Calculated properties

r²SCAN+U run on CaFeO4 (space group I41/a) finished: volume = 12.2 Å³ per atom
r2SCAN meta-GGA run on orthorhombic NaMgSbO4 (space group Pnma) finished: magnetic moment = 0.00 μB per atom
r²SCAN+U run on orthorhombic CaMnGeO4 (space group Pnma) finished: volume = 13.5 Å³ per atom
DD-r²SCANH with spin-orbit coupling run on monoclinic Sr2C3 (space group C2/m) finished: excess of the least direct gap over the band gap by DD-r2SCANH = 0.07 eV